DFT (r2SCAN) gives the (010) facet of CuAlSTe (Cc) (11.9 Å thick) an EA of 4.16 eV. DFT (LDA) predicts that the (11-20) facet of Pb<sub>2</sub>STe (R3m) (8.5 Å thick) has an EA of 3.79 eV. hybrid DFT (HSE06) predicts that the (100) surface of Ga3Al2As2Sb3 (I-4m2) (8.4 Å film) (remark: doubtful: the cells may differ in a second way, such as a distortion that only some of them made, so their differences needn't come from the stated change) has an EA of 3.82 eV. N12-SX predicts that the (110) facet of RbLiO (Pnma) (9.2 Å thick) has an EA of 0.98 eV. DFT-PBEsol predicts that the (11-20) facet of CaAg<sub>2</sub>Se<sub>2</sub> (P-3m1) (8.6 Å thick) has an EA of 3.85 eV. DFT (LDA) predicts that the (001) facet of TlAt (Fm-3m) (3.5 Å thick) has an EA of 3.31 eV. DFT (r2SCAN) predicts that a sheet of Cu2SnBr6 has an EA of 5.39 eV. DFT-PBEsol gives the (010) facet of Mg<sub>2</sub>ZrO<sub>4</sub> (C2/m) (5.0 Å thick) an EA of 3.17 eV. HISS predicts that the (100) surface of CdHg2Te3 (I-4m2) (6.9 Å film) has an EA of 3.82 eV. DFT (r2SCAN) gives the (110) facet of La<sub>2</sub>NSeF (C2/m) (7.6 Å thick) (remark: doubtful: the cells may differ in a second way, such as a distortion that only some of them made, so their differences needn't come from the stated change) an EA of 1.41 eV. hybrid DFT (HSE06) predicts that the (11-20) facet of SrGa<sub>2</sub>Si<sub>2</sub> (P-3m1) (8.4 Å thick) has an EA of 3.05 eV. DFT-PBEsol gives the (010) facet of Cs<sub>2</sub>Cd<sub>2</sub>OSe<sub>2</sub> (C2/m) (4.3 Å thick) an EA of 1.55 eV.